Within DFT-r2SCAN, AlZn₇Ca₂ (space group P-4m2) is found to have a density of states within about 0.2 eV of the Fermi energy of 0.439 states/eV per atom.